When Pb2SeTe in P4/nmm, #129 (biaxially strained by +2.4% in the (001) plane) is calculated with r2SCAN (remark: doubtful), the energy relative to the unstrained structure is 13.51 meV/atom.